{"compound": "ZrIrNiAl", "space_group": "F4̄3m", "method": "PET-OMat-S (machine-learned potential)", "bulk modulus [GPa]": 178}